r²SCAN+D3(BJ) gives a substitutional niobium impurity at the titanium site in TiMoS3Se (P3m1, #156) (1 in every 4 substituted) a cell parameter a of 3.273 Å, a c-axis lattice parameter of 12.40 Å, a mean dopant-site bond length (CN = 6) of 2.491 Å and a per-atom volume change ΔV/V_0 of 0.216 %.